formula, space group, functional, result
La₂AgZn₄Ge₃, "P4̄m2, #115", r²SCAN, shortest Zn–Ge bond length 2.47 Å; shortest Ag–Zn bond length 2.57 Å; shortest La–Ge bond length 3.28 Å
Nd₃IrO₇, "P2₁/c, #14", r²SCAN, shortest Ir–O bond length 1.90 Å; shortest Nd–O bond length 2.29 Å